- a-SiO_x with x = 1.75 (simulation cell: Si40O70), one NH3 molecule: r2SCAN on r2SCAN+rVV10 geometries (remark: not checked against measurements; the glass is a bond-switching model) solution energy at the lowest site (from the free gas, negative if bound, median over 5 cells) -0.47 eV
- amorphous-phase MgSiO3, one H2O molecule: rev-vdW-DF2 on r2SCAN+rVV10 geometries (remark: not checked against measurements; a learned potential made the glass; for the intact gas, which may also react with the glass) solution energy at the lowest site (from the free gas, negative if bound, median over 5 cells) -1.20 eV
- silicon-rich hydrogenated amorphous silicon nitride (SiN:H) with 13% H (modelled as Si52N56H16), one HF molecule: r2SCAN+rVV10 (remark: not checked against measurements; the glass is a bond-switching model; for the intact gas, which may also react with the glass) solution energy at the lowest site (from the free gas, negative if bound, median over 5 cells) -0.67 eV, solution energy at the lowest site with zero-point energy (from the free gas, negative if bound, median over 5 cells) -0.61 eV
- amorphous-phase As2Se3, one H2 molecule: r2SCAN+rVV10 (remark: not checked against measurements; a learned potential made the glass) solution energy at the lowest site (from the free gas, negative if bound, median over 5 cells) -0.07 eV, solution energy at the lowest site with zero-point energy (from the free gas, negative if bound, median over 5 cells) -0.01 eV
- amorphous-phase Sc2O3, one Ar atom: PBE0-D3(BJ) on r2SCAN+rVV10 geometries (remark: not checked against measurements; a learned potential made the glass) solution energy at the lowest site (from the free gas, negative if bound, median over 5 cells) 1.78 eV
- amorphous-phase GeO2, one N2 molecule: PBE0-D3(BJ) on r2SCAN+rVV10 geometries (remark: not checked against measurements; a learned potential made the glass) solution energy at the lowest site (from the free gas, negative if bound, median over 5 cells) -0.26 eV
- amorphous porous organosilicate (SiCOH) with a 2:3 molar ratio of methyl groups to silicon (Si27C18O45H54 structural model), one NO molecule: PBE0-D3(BJ) on r2SCAN+rVV10 geometries (remark: not checked against measurements; the glass is a bond-switching model; the search can miss sites where the gas takes an electron or reacts) solution energy at the lowest site (from the free gas, negative if bound, median over 5 cells) -0.20 eV
- amorphous MgAl2O4, one Kr atom: rev-vdW-DF2 on r2SCAN+rVV10 geometries (remark: not checked against measurements; a learned potential made the glass) solution energy at the lowest site (from the free gas, negative if bound, median over 5 cells) 2.29 eV